DFT results

According to DFT (r2SCAN), oxygen vacancy (V_O) in amorphous InGaZnO4 quenched at 3 K/ps (mean over O[1In+3Zn] environments) (remark: a learned potential made the glass; not checked against measurements) has a site energy relative to the O-site mean in charge state +2 of -0.08 eV.